Simulation summary

According to r2SCAN, Li2GeN2 [I-42d] has a theoretical density of 3.82 g/cm^3, a decomposition energy ΔE_d (compound minus competing phases) of -17 meV atom⁻¹ and a cohesive energy E_c of 3.89 eV/atom.